Simulation summary

| formula | symmetry | case | functional | volume [Å³ per atom] |
|---|---|---|---|---|
| Fe₅Co₃PtNi intermetallic | #38 | +2% biaxial strain in the (001) plane | PET-OMat-S (machine-learned potential) | 11.9 |
| ordered Ge₀.₂₅Si₀.₇₅O₂ | #143 | - | DFT (PBEsol) | 16.3 |
| hafnium niobium nitride HfNbN₂ | #141 | - | PET-OMAD-S (machine-learned potential) | 10.9 |
| Ni₃SO₆ | #146 | no spin | DFT (PBE) | 10.6 |